DFT results

| formula | space group | system | method | remark | result |
|---|---|---|---|---|---|
| the reaction Al(CH3)3* → Al(CH3)2* + CH3* on Al/Sc-terminated Al3Sc(111) precovered with 2.5 acac per nm² | - | 2.03 nm² cell, acac: acetylacetonate | RPBE//rev-vdW-DF2 | the layer rearranges into a higher form than its reference, and a lower one may exist | reverse activation barrier from the separately adsorbed products 1.45 eV; energy of the transition state relative to the gas-phase reactant 1.04 eV |
| SiO2 on the polar faces of 4H-SiC | - | Si atom (bonded to 4 O at 1.56 to 1.81 Å; 3.0 Å from the defect's centre; 4.8 Å into the amorphous SiO2 from the interface at the C face (000-1) of 4H-SiC) at an O vacancy (charge +2; 2.5 Å into the amorphous SiO2 from the interface at the C face (000-1) of 4H-SiC) in a stack | PBEsol ΔSCF on HSE06 geometries | atoms' shifts narrowly missed their lab check; one small model of the interface; atoms move off their sites; a final state kept from drawing electrons into an empty level; the frozen core made Si's shifts 12% too large in test molecules; includes this model's interface dipole | final-state (screening) part of the Si 2p shift (relative to the mean line inside the 4H-SiC without the defect) 1.47 eV |
| hydroxyl-terminated α-Al<sub>2</sub>O<sub>3</sub>(0001) at a bridging OH coverage of 15.3 nm⁻² | - | surface O atom (bonded to H and 2 Al, and to Al of the adsorbate; donating 2 H bonds to O; 0.1 Å above the adsorbate-free surface's top heavy atom) beside intact adsorbed Al(OiPr)3, 0.73 nm⁻² coverage | PBEsol ΔSCF on r2SCAN+rVV10 geometries | its lab check passed, but had no case like this | core-level O 1s binding energy (from the vacuum level of the adsorbate-free surface, calibrated to one measured line) 536.70 eV; core-level O 1s binding-energy shift (relative to the substrate's own line) 2.36 eV |
| amorphous Ga-Zn oxide (Ga:Zn = 2:1) | - | O atom (bonded to 2 Ga and 1 Zn; 3.09 Å from the defect) at interstitial H (charge -1; as a hydroxyl; nearest metals Ga at 2.5 Å, Zn at 2.5 Å, Zn at 2.5 Å, Ga at 3.0 Å and Ga at 3.0 Å) | LAK on r2SCAN geometries | such values missed their lab check; a learned potential made the glass; metals trap two of the electrons; includes a lasting rearrangement of the glass | quadrupole coupling C_Q of ¹⁷O 4.91 MHz |
| uncovered (111) face of aluminum | - | C atom (bonded to 3 H and C; one of 4 alike) of intact adsorbed Hf(NEtMe)4, 0.69 nm⁻² coverage | RPBE ΔSCF on r2SCAN+rVV10 geometries | its lab check passed, but had no case like this; the hole is probably overscreened in this small cell; a charge-transfer final state, so the main line may lie higher | core-level C 1s binding energy (from the Fermi level, calibrated to one measured line) 285.59 eV |
| HF attack on the Si-O bond of the SiF<sub>3</sub>-OAl(OH)<sub>3</sub>⁻ cluster, a model of Al silicate, in water | - | associative pathway, 3 additional explicit waters, etchant concentration 1 mol/L | PBE0-D3(BJ)/SMD//B3LYP-D4 | this method missed its lab check; the change with temperature is unreliable; the metal has fewer neighbors than in many solids, so may react far more easily than its film; the metal may hold too few waters; forms with a further bridge, which can be much lower, were left out | log10 of the Eyring rate per bond in s⁻¹ (80 °C, 1 mol/L of etchant) 7.4 |
| SiC (polytype 3C, space group F-43m, dopant Se, Si-site dopant occupancy 3.12%, concentration 1.5×10²¹ cm⁻³) | - | ordered neutral dopants, r2SCAN lattice parameters of the pristine host, site symmetry -43m, spin-orbit coupling neglected | r2SCAN meta-GGA | not checked against measurements; another form is close in energy, and other methods may prefer it | number of free electrons per dopant 2 |
| Pca2₁ Hf<sub>0.5</sub>Zr<sub>0.5</sub>O<sub>2</sub> with 6.25% Ba on cation sites, compensated by vacancies on 3.12% of O sites | - | (001) film, -2% biaxial strain, one Hf<sub>15</sub>Zr<sub>15</sub>Ba<sub>2</sub>O<sub>62</sub> SQS, lowest-barrier unconstrained switching path found, 32 f.u. | HSE06 on r2SCAN+rVV10 geometries | - | calculated band gap (at the transition state) 5.44 eV |
| Ni<sub>2</sub>Si (dinickel silicide) | Pnma, no. 62 | B bound to the Ni vacancy, vacancy-trapped B, energetically preferred among inequivalent Ni sites, 8 Ni nearest neighbours, plus one Si atom transferred from its own site to an Ni site, vacancy creation counted, B source B<sub>2</sub>H<sub>6</sub> with H<sub>2</sub> evolved, extracted Ni to the pure element | r2SCAN meta-GGA | not checked against measurements | solution energy (without zero-point energy) 2.72 eV; solution energy (with zero-point energy) 2.35 eV |
| Zn<sub>2</sub>SnO<sub>4</sub> (P<sub>4122</sub>), with 25% of Sn replaced by Zr (3.1 × 10^21 cm^-3) | - | periodically repeated neutral dopants, lattice constants fixed at the undoped r2SCAN values, no SOC | LAK on r2SCAN geometries | not checked against measurements | mean energy of the Zr d level in the conduction band (above the valence band edge) 5.33 eV; bottom of the Zr d level in the conduction band (above the valence band edge) 4.60 eV; top of the Zr d level in the conduction band (above the valence band edge) 5.87 eV; filling of the Zr d level in the conduction band 0.0 %; share on Zr of the Zr d level in the conduction band 67 % |
| bare p(2x2) Si(100) slab with buckled Si–Si dimers | - | band of the antisymmetric Si-C stretch of CH3 bonded to Si (mixed with the rock of CH3 bonded to Si; the lower in wavenumber of 2 such; one mode per cell) at the reacting site after the step SiMe3Cl → SiMe3* + Cl*, cell covering 1.2 square nanometres | r2SCAN+rVV10 | not checked against measurements; the product may have lower forms | infrared intensity (per cell, field normal to the surface) 0.3 km/mol |
| HfZrO4 | P-1 | Ag on Zr's site, an ordered alloy, with the pure elements as reservoirs | rev-vdW-DF2 with HSE06 band edges | not checked against measurements | formation energy with Fermi level in mid gap 10.81 eV; most stable charge with Fermi level in mid gap -2 e |
| isomerization of the cyclic adsorbate cyclo[CH(O)CHCHCHCHCH]* to ring-opened CHCHCHCHCHCHO* on Rh(100) | - | - | optB88-vdW//rev-vdW-DF2 | not checked against measurements | reaction energy (each species adsorbed separately) -0.32 eV |
| H abstraction from adsorbed BH<sub>2</sub>OC(CH<sub>3</sub>)(CHC(CH<sub>3</sub>)(O)), giving BHOC(CH<sub>3</sub>)(CHC(CH<sub>3</sub>)(O))* + H*, on Mo(321) | - | - | harmonic transition-state theory on optB88-vdW//rev-vdW-DF2 | the same calculation in rev-vdW-DF2 missed its lab check on barriers; a lower, chelated state may have been missed | log10 of the forward rate constant in s⁻¹ (200 °C) 11.5; log10 of the forward rate constant in s⁻¹ (300 °C) 11.8; log10 of the forward rate constant in s⁻¹ (400 °C) 12.0 |
| amorphous In-Ga-Zn oxide (In:Ga:Zn = 3:2:1) | - | O atom (neighbours Ga at 1.82 Å (which has 4 O), Ga at 1.93 Å (4 O), In at 2.08 Å (5 O); 2.7 Å from the defect) at an O vacancy (charge +2; the missing O was bonded to 2 In and 1 Ga; nearest metals In at 2.0 Å, In at 2.4 Å, Ga at 2.6 Å, Ga at 3.0 Å and Ga at 3.4 Å), 1 eV broadening, energy scale calibrated to ZnO's measured peak | LAK with a full core hole on r2SCAN geometries | such values missed their lab check; a learned potential made the glass | onset of the O K-edge absorption (where the cross-section reaches 0.25 Mb) 532.52 eV; centroid of the O K-edge absorption (over 528 to 548 eV) 538.52 eV; peak energy of the O K-edge absorption (1st of 3 peaks) 534.2 eV; peak energy of the O K-edge absorption (2nd of 3 peaks) 536.5 eV; peak energy of the O K-edge absorption (3rd of 3 peaks) 543.5 eV |
| the reaction Al(CH3)* → Al* + CH3* on Al/Rh-terminated RhAl(110) precovered with 5.9 P per nm² | - | 1.01 nm² cell | optB88-vdW//rev-vdW-DF2 | this method puts whole depositions too far uphill; the surface itself rearranges | reaction energy (each species adsorbed separately) 0.17 eV |
| a-In-Ga-O (cation ratio In:Ga = 1:5) | - | O atom (bonded to 3 Ga at 1.84 to 1.92 Å), melt-quench model no. 6, without defects | LAK on r2SCAN geometries | such values missed their lab check; a learned potential made the glass | quadrupole coupling C_Q of ¹⁷O 5.97 MHz |
| amorphous Ga-Zn oxide (Ga:Zn = 1:2) | - | O atom (bonded to 2 Ga and 2 Zn; 3.25 Å from the defect) at an O vacancy (charge +2; the missing O was bonded to 1 Ga and 3 Zn; nearest metals Ga at 1.8 Å, Zn at 2.2 Å, Zn at 2.3 Å, Zn at 2.3 Å and Zn at 3.1 Å) | LAK on r2SCAN geometries | such values missed their lab check; a learned potential made the glass | quadrupole coupling C_Q of ¹⁷O -2.58 MHz |
| ZrC (zirconium carbide) | Fm-3m, no. 225 | vacancy-mediated migration of lithium, substitutional on the Zr site, paired with V_Zr | r2SCAN meta-GGA | not checked against measurements | solute-vacancy binding energy (positive if they attract) 2.88 eV |
| ZrN (zirconium nitride) | Fm-3m, no. 225 | compressive loading in the [100] direction, uniaxial stress state | r2SCAN meta-GGA | - | stiffness of the softest long-wavelength acoustic wave (at 8% compressive strain) 84.8 GPa; stiffness of the softest long-wavelength acoustic wave (at 12% compressive strain) 37.7 GPa |
| a-Ga-Zn-O (cation ratio Ga:Zn = 5:1) | - | O atom (bonded to 2 Ga; to 3 Ga without the defect; 3.03 Å from the defect) at interstitial H (charge +1; as a hydroxyl; nearest metals Ga at 2.4 Å, Ga at 2.5 Å, Ga at 2.9 Å, Ga at 3.0 Å and Ga at 3.0 Å) | LAK on r2SCAN geometries | such values missed their lab check; a learned potential made the glass | quadrupole coupling C_Q of ¹⁷O 5.03 MHz |
| anatase titanium dioxide | I4<sub>1</sub>/amd, no. 141 | defect pair of aluminum substituting for titanium and fluorine substituting for oxygen, charge +1, spin 1/2, about C1 symmetry, nucleus: Al with 5 O at 1.84 to 1.94 Å and 1 F at 1.90 Å, part of the defect, 1.94 Å from the atom with the most spin | HSE06 hybrid DFT | a lower, rearranged state exists; the sign means little, as η is near 1 | quadrupole coupling eQVzz/h of ²⁷Al -3.43 MHz; field-gradient asymmetry η 0.95 |
| amorphous In-Ga-Zn oxide (In:Ga:Zn = 5:1:6) | - | In atom (bonded to 5 O; 2.70 Å from the defect) at interstitial H (charge -1; as a hydroxyl; nearest metals Zn at 2.4 Å, Zn at 2.4 Å, In at 2.6 Å, In at 2.7 Å and Ga at 3.1 Å) | HSE06 on r2SCAN geometries | such values missed their lab check, which had only other elements; a learned potential made the glass; it may ionize in a larger cell; metals trap two of the electrons, and in HSE06 such forms are almost never as stable as charge +1; the sign means little, as η is near 1 | quadrupole coupling C_Q of ¹¹⁵In 270 MHz |
| an extra Ni atom in amorphous GeO2 | - | charge 0, mean over cells' lowest sites | PBEsol on r2SCAN geometries | not checked against measurements; a learned potential made the glass | solution energy (against bulk Ni) 1.79 eV; solution energy (against a free Ni atom) -3.67 eV |